Simulation summary

Compound & Method & Remark & ΔE$_{ads}$ from the free atom (negative = exothermic) [eV] \\
\hline
Al/Ir(111) (single adatom) & r2SCAN+rVV10 & this method missed its lab check on metal adatoms & -4.766 \\